monoclinic NaTlRhMo$_{2}$O$_{3}$(PO$_{4}$)$_{3}$ [P2$_{1}$/m] by r²SCANh (remark: the magnetic order is undecided) -> largest atomic moment 0.44 μB, magnetisation 0.08 T, lead of parallel spins over the best other order 0.0 meV per magnetic atom
TlFeO2 [#4] by DFT-r2SCAN -> largest atomic moment 3.55 μB, magnetisation 0.00 T, lead of parallel spins over the best other order -328 meV per magnetic atom
monoclinic Cu$_{2}$Ni$_{3}$S$_{4}$ [C2] by r²SCAN+rVV10 (remark: the magnetic order is undecided) -> largest atomic moment 0.62 μB, magnetisation 0.00 T, size of the spin polarisation at Fermi level 0.00 %, lead of parallel spins over the best other order -1 meV per magnetic atom
Sc2RhO5 [C2/c] by DFT-r2SCAN (remark: the magnetic order is undecided) -> largest atomic moment 0.47 μB, magnetisation 0.13 T, size of the spin polarisation at Fermi level 42 %, lead of parallel spins over the best other order 0.0 meV per magnetic atom
monoclinic TiIrF$_{5}$ [C2/m] by r²SCAN+U+rVV10 (remark: the magnetic order is undecided) -> largest atomic moment 0.40 μB, magnetisation 0.06 T, lead of parallel spins over the best other order 0.0 meV per magnetic atom
orthorhombic Eu$_{3}$Dy$_{2}$Si$_{3}$ [Fmm2] by DFT-r2SCAN (remark: 4f moments left out) -> largest atomic moment 6.90 μB, magnetisation 1.27 T, size of the spin polarisation at Fermi level 78 %, lead of parallel spins over the best other order 22 meV per magnetic atom
hexagonal LaNiMn$_{2}$N$_{3}$ [P6$_{3}$22] by DFT-r2SCAN -> largest atomic moment 2.89 μB, magnetisation 0.00 T, size of the spin polarisation at Fermi level 0.00 %, lead of parallel spins over the best other order -179 meV per magnetic atom
cubic Mg$_{2}$Co$_{6}$C [Fm-3m] by DFT-PBEsol -> largest atomic moment 0.96 μB, magnetisation 0.69 T, size of the spin polarisation at Fermi level 89 %, lead of parallel spins over the best other order 17 meV per magnetic atom
TiNb3S6 [P6322] by DFT-r2SCAN -> largest atomic moment 0.77 μB, magnetisation 0.00 T, size of the spin polarisation at Fermi level 0.00 %, lead of parallel spins over the best other order -80.9 meV per magnetic atom
NbCo2CdP3 [P4/nmm] by r²SCAN+rVV10 (remark: the magnetic order is undecided) -> largest atomic moment 0.74 μB, magnetisation 0.09 T, size of the spin polarisation at Fermi level 10 %, lead of parallel spins over the best other order 0.0 meV per magnetic atom
Hf2NbFe [P-3m1] by DFT-r2SCAN (remark: the magnetic order is undecided) -> largest atomic moment 2.55 μB
NiMn2O4 [P2/m] by r²SCAN+U -> largest atomic moment 4.22 μB, magnetisation 0.92 T, lead of parallel spins over the best other order -59 meV per magnetic atom [observed: NiMn2O4 (spinel, Fd-3m): saturation moment per atom 0.25 μB]
trigonal Sc$_{2}$V$_{9}$O$_{12}$ [P-3m1] by r²SCAN+U -> largest atomic moment 2.20 μB, magnetisation 0.00 T, lead of parallel spins over the best other order -245 meV per magnetic atom
BiRuO3 [Cc] by DFT-r2SCAN -> largest atomic moment 0.59 μB, magnetisation 0.19 T, size of the spin polarisation at Fermi level 100 %, lead of parallel spins over the best other order 5 meV per magnetic atom
tetragonal BiTiO$_{3}$ [P4mm] by r²SCAN+U+rVV10 -> largest atomic moment 0.56 μB, magnetisation 0.16 T, size of the spin polarisation at Fermi level 74 %, lead of parallel spins over the best other order 4 meV per magnetic atom
Nb2V5Cu3 [P2/m] by DFT-r2SCAN -> largest atomic moment 1.41 μB, magnetisation 0.00 T, size of the spin polarisation at Fermi level 0.00 %, lead of parallel spins over the best other order -28 meV per magnetic atom
cubic Zr$_{4}$CoPd$_{4}$Sn$_{4}$ [P-43m] by r²SCAN+rVV10 -> largest atomic moment 1.81 μB, magnetisation 0.00 T, size of the spin polarisation at Fermi level 0.00 %, lead of parallel spins over the best other order -10 meV per magnetic atom
FeCoAs2 [P21/m] by DFT-r2SCAN -> largest atomic moment 1.79 μB, magnetisation 0.00 T, size of the spin polarisation at Fermi level 0.00 %, lead of parallel spins over the best other order -68 meV per magnetic atom
Sr2FeAuS4 [Pmc21] by DFT-r2SCAN -> largest atomic moment 3.50 μB, magnetisation 0.00 T, lead of parallel spins over the best other order -266 meV per magnetic atom
ZnMnCrTe3 [R3m] by r²SCAN+rVV10 -> largest atomic moment 4.36 μB, magnetisation 0.08 T, size of the spin polarisation at Fermi level 86 %, lead of parallel spins over the best other order -38 meV per magnetic atom
triclinic SrBiCoSbO$_{6}$ [P-1] by r²SCAN+U -> largest atomic moment 2.63 μB, magnetisation 0.00 T, lead of parallel spins over the best other order -9 meV per magnetic atom
rhombohedral Ti$_{4}$Mn$_{4}$Al [R-3] by DFT-r2SCAN (remark: the magnetic order is undecided) -> largest atomic moment 2.85 μB, magnetisation 0.50 T, size of the spin polarisation at Fermi level 29 %, lead of parallel spins over the best other order 57 meV per magnetic atom
SrNbWO6 [Pmn21] by DFT-r2SCAN (remark: the magnetic order is undecided) -> largest atomic moment 0.14 μB, magnetisation 0.03 T, size of the spin polarisation at Fermi level 16 %
monoclinic CrPoBr [P2$_{1}$/m] by r²SCAN+rVV10 -> largest atomic moment 3.34 μB, magnetisation 0.00 T, lead of parallel spins over the best other order -43 meV per magnetic atom
trigonal Sr$_{3}$Ni$_{2}$H$_{9}$ [P-3m1] by DFT-r2SCAN -> largest atomic moment 0.62 μB, magnetisation 0.00 T, size of the spin polarisation at Fermi level 0.00 %, lead of parallel spins over the best other order -24 meV per magnetic atom
tetragonal Ni$_{6}$AlSi [P4/mmm] by DFT-r2SCAN -> largest atomic moment 0.25 μB
monoclinic AuV$_{3}$O$_{6}$ [P2/m] by r²SCAN+U (remark: the magnetic order is undecided) -> largest atomic moment 1.45 μB, magnetisation 0.00 T, lead of parallel spins over the best other order -1 meV per magnetic atom
hexagonal MgVMo$_{3}$N$_{6}$ [P-6c2] by DFT-r2SCAN -> largest atomic moment 0.93 μB, magnetisation 0.11 T, size of the spin polarisation at Fermi level 72 %, lead of parallel spins over the best other order 11 meV per magnetic atom
orthorhombic FeReF$_{7}$ [Fmmm] by r²SCAN+U+rVV10 -> largest atomic moment 4.01 μB, magnetisation 0.00 T, lead of parallel spins over the best other order -73 meV per magnetic atom
PbCuO2 [P-3m1] by r²SCAN+U+rVV10 -> largest atomic moment 0.63 μB, magnetisation 0.00 T, lead of parallel spins over the best other order -31 meV per magnetic atom
rhombohedral Eu$_{3}$Cu$_{2}$Se$_{4}$ [R-3m] by DFT-r2SCAN (remark: the magnetic order is undecided) -> largest atomic moment 6.84 μB, magnetisation 1.13 T, size of the spin polarisation at Fermi level 100 %, lead of parallel spins over the best other order 1 meV per magnetic atom
monoclinic BaIrO$_{4}$ [Pm] by DFT-r2SCAN -> largest atomic moment 0.92 μB, magnetisation 0.00 T, lead of parallel spins over the best other order -111 meV per magnetic atom